gaseous Rh(CO)3⁻, anion of: tricarbonylrhodium by ωB97M-V//ωB97X-D3(BJ) -> multiplicity of the electronic ground state 1
gas-phase ion-pair dissociation e⁻ + SiCl2(NCO) → SiCl(NCO)⁺ + Cl⁻ + e⁻ by PBE0-D3(BJ)//ωB97X-D3(BJ) (remark: not checked against measurements) -> thermochemical threshold E_th(0 K) 8.72 eV
NiAs-type PtSb, r2SCAN structure by r2SCAN + spin-orbit coupling -> Sharvin conductance per unit area through the (0001) plane 0.646 ×10¹⁵ S/m², Sharvin conductance per unit area through the (10-10) plane 0.655 ×10¹⁵ S/m², Sharvin conductance per unit area through the (11-20) plane 0.665 ×10¹⁵ S/m², Sharvin conductance per unit area through the (10-11) plane 0.644 ×10¹⁵ S/m²
Ce-substituted Hf0.5Zr0.5O2 (monoclinic, P21/c) with a Ce cation fraction of 12.5%, stress-free, one quasi-random Hf14Zr14Ce4O64 cell by r2SCAN+rVV10 (remark: not checked against measurements) -> calculated bandgap (counting any defect levels) 2.40 eV
indium gallium zinc oxide (space group R3m), Si replacing Ga (Si_Ga), ordered model, charge +1, no free-carrier scattering, 1e20 defects/cm³ by PBEsol (partly with r2SCAN force constants) + T-matrix and Boltzmann transport (remark: the same calculation in r2SCAN missed its lab check on dopants that give free carriers; the defect's scattering is probably a little low; the real, disordered material conducts heat much less well) -> average inverse relaxation time for phonon-defect scattering at 0.5 THz 0.0052 ns⁻¹, average inverse relaxation time for phonon-defect scattering at 1 THz 0.077 ns⁻¹, average inverse relaxation time for phonon-defect scattering at 1.5 THz 0.40 ns⁻¹, average inverse relaxation time for phonon-defect scattering at 2 THz 1.6 ns⁻¹, average inverse relaxation time for phonon-defect scattering at 3 THz 19 ns⁻¹, average inverse relaxation time for phonon-defect scattering at 4 THz 16 ns⁻¹
free-standing (111) slab of monoclinic (P21/c) Hf0.5Zr0.5O2 with 5 cation layers, Hf and Zr in alternate planes, with 3 NH3 taken up on each face per 49 Å² cell by r2SCAN on r2SCAN+rVV10 geometries (remark: not checked against measurements) -> surface energy per unit area (mean of both faces, relative to the crystal and free NH3 at 0 K) 0.46 J/m2, total energy referenced to the bulk monoclinic (P21/c) crystal and isolated NH3 molecules at T = 0 K 139.3 meV per cation, adsorption energy per NH3 relative to the bare film (negative if favorable) -0.973 eV
amorphous InGaZnO_x (In/Ga/Zn molar ratio 1/1/2), In atom (neighbours O at 2.17, 2.24, 2.27, 2.31 and 2.37 Å; H at 1.76 Å; nearest metal In at 3.33 Å; 1.76 Å from the defect) at an O vacancy holding two H (charge 0; as two H on metals; the missing O was bonded to 2 In and 2 Zn; nearest metals Zn at 1.8 Å, In at 2.2 Å, In at 2.4 Å, Zn at 3.0 Å and Ga at 3.4 Å) by HSE06 on r2SCAN geometries (remark: such values missed their lab check, which had only other elements; a learned potential made the glass) -> ¹¹⁵In quadrupolar coupling constant C_Q -362 MHz, η (EFG) 0.38
3C-silicon carbide, Hf replacing C (Hf_C) by HSE06 (remark: spin-orbit coupling matters here, and is left out; less sure for a partly filled d or f shell; a charge may not be stable) -> (4+/3+) defect level above the top of the valence band 0.05 eV, (4+/3+) defect level below the bottom of the conduction band 2.17 eV, (3+/2+) defect level above the top of the valence band 0.23 eV, (3+/2+) defect level below the bottom of the conduction band 2.00 eV, (2+/+) defect level above the top of the valence band 1.56 eV, (2+/+) defect level below the bottom of the conduction band 0.67 eV
isolated system of one neutral zinc atom and one neutral iridium atom, lowest electronic state found, relative to the separate atoms by scalar-relativistic r2SCAN (remark: not checked against measurements; lacks spin-orbit coupling, which matters here) -> E_int at R = 1 Å 167.4 eV, E_int at R = 1.1 Å 104.2 eV, E_int at R = 1.2 Å 65.40 eV, E_int at R = 1.3 Å 41.25 eV, E_int at R = 1.4 Å 25.93 eV, E_int at R = 1.5 Å 16.08 eV
tungsten at the coincidence-lattice interface between Mo(110) and bcc Ta(110), one solute atom per 0.63 nm², matched at 9:8 surface cells, rotated by 19.5°, Ta strained by 1.1% and 1.1% by GGA-PBEsol (remark: not checked against measurements; an idealized interface, with no sites tried inside the Ta; an atom of the conductor has entered the other material) -> ΔE_seg for the most stable segregation site, bulk Mo substitutional reference (negative = attractive) 0.00 eV
wurtzite zinc oxide, H interstitial adjacent to N replacing O (H_i–N_O), charge 0, Cs symmetry, atom: the defect's N, with 1 H and 4 Zn as neighbours by r²SCAN -> ω_E (stiffest axis, all other atoms clamped) 946 cm-1, middle principal Einstein frequency of the atom with the rest of the lattice held fixed 449 cm-1, single-atom vibrational frequency in the softest direction with all other atoms frozen 442 cm-1
monoclinic HfO2(001), hydroxylated, with 7.6 bridging OH groups per square nanometre, etch step *Hf + *OH + HF(g) → *Hf-F + H2O(g) (HF turning OH into H2O), 1.06 nm² cell by r2SCAN+rVV10 (remark: not checked against measurements) -> binding energy of the reactant on the surface before reaction (negative if bound) -0.79 eV, energy of the separated products relative to the separated reactants -0.24 eV, most favorable ΔE_r among the sites examined, with reactants and products both at infinite separation -0.46 eV, energy of reaction from the isolated reactants to the adsorbed products, without desorption -0.91 eV
bixbyite indium(III) oxide (space group Ia-3), Y replacing In (Y_In), in its lowest form at each charge by HSE06 (remark: the supercell may bias an open shell's anisotropy; not checked against measurements) -> ΔE_f (q = +1, E_F = E_VBM) at a hydrostatic volume change ΔV/V_0 = -1.5% 98 meV, ΔE_f (q = +1, E_F = E_VBM) at a hydrostatic volume change ΔV/V_0 = +1.5% -94 meV, strain-induced change in formation energy of the defect in charge state +1 with the Fermi level at the valence band maximum, most favourable orientation, (001) biaxial strain of -2% 30 meV, strain-induced change in formation energy of the defect in charge state +1 with the Fermi level at the valence band maximum, most favourable orientation, (001) biaxial strain of +2% -179 meV, formation enthalpy change of the defect in charge state +1 with uniaxial loading along [110] to -1% strain, preferred orientation, Fermi energy at the valence-band edge -31 meV, formation enthalpy change of the defect in charge state +1 with uniaxial loading along [110] to +1% strain, preferred orientation, Fermi energy at the valence-band edge -34 meV
the reaction SiI3OCH(CH3)2* → CH3CH(CH3)O* + SiI3* on Si-terminated C54-TiSi2(111) by rev-vdW-DF2 (remark: not checked against measurements) -> Δ_rE for separately adsorbed species -0.78 eV
dried amorphous SiO2 surface with strained, exposed Si and a free OH density of 1.4 nm⁻², Cl atom (in ClF; bonded to F, and to O of the surface) of reacted ClF3 (split into ClFO (with O from the slab, with no bond to the surface) and 2 × F (on Si)), coverage 0.69 per nm² by r2SCAN+rVV10 (remark: one small patch, and a learned potential made the glass; the surface is metastable, as it has a lower form; other products may be lower) -> d_Cl-F 1.69 Å, chlorine–oxygen bond distance to the surface 1.49 Å, height z (z = 0 at the top heavy atom of the adsorbate-free surface) 1.8 Å
Si2N2O (amorphous), reaction Si-N + HBr → Si-Br + H-N of one molecule with one Si-N bond, at one 1.72 Å bond picked for a low transition state, with the attacked Si bonded to 1 O and 3 N, and the leaving N to 3 Si at angles of 87° and 122° to the bond, with the molecule beside it, before it reacts by r2SCAN+rVV10 (remark: a learned potential made the glass) -> q_Bader(attacked Si) 3.13 e, Bader charge of the leaving nitrogen -2.30 e, Bader charge of the molecule-derived Br -0.15 e, Bader charge on the transferred H atom 0.13 e
nickel disilicide (211) surface (space group Fm-3m) by optB88-vdW//rev-vdW-DF2 (remark: not checked against measurements) -> workfunction 5.01 eV [measured: NiSi2 (Fm-3m): work function = 5.03 eV]
the reaction RuI2* → RuI* + I* on Ru/Si-terminated CsCl-type RuSi(110) by r2SCAN+rVV10//rev-vdW-DF2 (remark: this method puts whole depositions too far uphill) -> Δ_rE for separately adsorbed species 0.43 eV
cyclo[C(CH2CH3)CHCH(O)CHCH]* → EtCp* + O* on Ru(10-11) by rev-vdW-DF2 -> stretched C-O bond length in the TS geometry (bond breaking) 1.90 Å, ν_imag of the transition state (magnitude, slab frozen) 383 cm-1, total net Bader charge of the adsorbed species in the TS geometry -0.97 e, ZPVE correction to the forward barrier height -0.02 eV
polar orthorhombic (Pca21) Hf0.5Zr0.5O2 with Gd on 12.5% of the cation sites, Ce on 6.25% of the cation sites and compensating vacancies on 3.12% of the O sites, stress-free, one quasi-random Hf13Zr13Gd4Ce2O62 cell by r2SCAN+rVV10 (remark: the polar phase is strongly distorted; a more distorted form of the stress-free polar phase is lower) -> mean Born effective charge on Gd atoms 4.06 e, mean Born effective charge on Hf atoms 5.23 e, mean Born effective charge on Zr atoms 5.34 e, mean Born effective charge on Ce atoms 5.36 e, mean Born effective charge on O atoms -2.65 e
monoclinic gallium(III) oxide, C interstitial (C_i), net spin 1 μB at charge -1 and 0 μB at charge -2 by DD-r2SCAN (remark: such values missed their lab check) -> reorganization energy in charge state -1, from the optimized geometry of charge state -2 1.26 eV, Huang–Rhys S of the final charge state -1 after a vertical transition at the geometry of charge state -2 26, effective phonon energy ħΩ in charge state -1, along the -1/-2 configuration coordinate 43 meV, reorganization energy in charge state -2, from the optimized geometry of charge state -1 1.36 eV, Huang–Rhys S of the final charge state -2 after a vertical transition at the geometry of charge state -1 26, effective phonon energy ħΩ in charge state -2, along the -1/-2 configuration coordinate 48 meV
short-circuited LaNiO3(001)/ZrO2(001)/LaNiO3(001) capacitor with a polar Pca2_1 film and LaO-terminated electrodes, 8 cation planes thick, cubic perovskite LaNiO3 strained to fit the film, abrupt single-domain model, polarization counted from cubic fluorite, at the interface that the polarization points away from by r2SCAN+rVV10 (remark: not checked against measurements; the electrode is strained by up to 5.7%; an electrode reconstructed) -> number of contacts per unit area between film Zr and electrode La atoms 30.0 per nm², shortest Zr(film)–La(electrode) distance 3.64 Å, average Zr(film)–La(electrode) bond length 3.89 Å
hafnium (space group P63/mmc), γ-line for a rigid shift of 1/3[1-100] on the (0001) plane, under 3% compressive strain along the plane's normal, counting the work against that constant stress by r²SCAN -> slip vector magnitude 1.847 Å
organosilicate glass (SiCOH) with CH2 as a quarter of its bridges (modelled as Si32C16O48H32), one H2O molecule, at one cell's bottleneck, in a ring of 8 Si, 2 C and 6 O atoms, centred 1.51 Å from the nearest atom of the undisturbed glass, closest contact H to O 1.78 Å by transition-state theory on r2SCAN+rVV10 (remark: not checked against measurements; the glass is a bond-switching model; uncertain by an order of magnitude or more; a real film may be far more permeable) -> log10 of that cell's dilute-gas permeability in mol/(m s Pa) at 200 °C -15.6, log10 of that cell's dilute-gas permeability in mol/(m s Pa) at 400 °C -15.3
isolated system of one neutral silicon atom and one neutral cobalt atom, lowest electronic state found, spin-unrestricted by scalar-relativistic ωB97M-V (remark: unlike r2SCAN's) -> net unpaired electron count at an internuclear distance of 0.45 Å 1, net unpaired electron count at an internuclear distance of 0.6 Å 1
bare RuAl (110) substrate, Ga atom (in ClGa; bonded to Cl, and to 2 Ru of the surface) of reacted GaCl3 (split into ClGa (on Ru) and 2 × Cl (on Al and Ru)), coverage 1.00 per nm² by r2SCAN on r2SCAN+rVV10 geometries (remark: other products may be lower) -> ground-state Bader charge of Ga 0.68 e, final-state Bader charge of Ga, including the core-hole charge 0.58 e, core-hole-induced increase in the adsorbate's Bader electron count (overestimates CT) 1.07
single Mg dopant replacing a host atom 4.4 Å under the Mo(110) surface by BEEF-vdW on rescaled rev-vdW-DF2 geometries (remark: the same calculation in rev-vdW-DF2 missed its lab check on pure metals) -> substitution energy E_sub (Mg on the Mo site, elemental solid reference states) 0.75 eV
dissociation of adsorbed C2H6 into C2H5* and H* on Al-terminated θ-CuAl2(001) by optB88-vdW//rev-vdW-DF2 (remark: the same calculation in rev-vdW-DF2 missed its lab check) -> activation energy from the adsorbed reactant 1.42 eV, E_TS relative to the gas-phase reactant 1.17 eV
near-interfacial (V_O + N) defect in the a-Al2O3/bixbyite In2O3(001) heterostructure, 5.2 Å into the amorphous Al2O3 from interface 1 by HSE06 (remark: one site in one model; a nearby site is lower; a lower state of another sort isn't counted; a lower structure may be missing; includes a wider rearrangement of the stack; not checked against measurements) -> energy released on binding a free N atom, with the defect in charge state +2 both before and after 5.05 eV
the reaction CH3O* + NH3* → CH3OH* + NH2* on N-terminated ε-TaN(10-11) by RPBE//rev-vdW-DF2 -> activation barrier with respect to the separately adsorbed reactants 1.28 eV
MoO(NH3)Cl2* decomposition to MoO(NH2)Cl2* + H* over Mo/N-terminated β-Mo2N(001) by harmonic transition-state theory on optB88-vdW//rev-vdW-DF2 (remark: the same calculation in rev-vdW-DF2 missed its lab check on barriers) -> log10(k_f/s⁻¹) at 200 °C 5.2, log10(k_f/s⁻¹) at 300 °C 6.4, log10(k_f/s⁻¹) at 400 °C 7.2, log10 of the reverse rate constant in s⁻¹ at 300 °C, per site at unit coverages -2.6
Ga-doped rutile TiO2 with 2 Ga replacing Ti and 1 O vacancy per 8 formula units, lowest arrangement found, (110) film at 0% biaxial strain, space group Cm by r2SCAN+rVV10 (remark: not checked against measurements; for one orientation of the dopants) -> ECoN(Ti) 5.6, maximum atomic displacement of Ti relative to its ideal position 0.30 Å, maximum atomic displacement of O relative to its ideal position 0.24 Å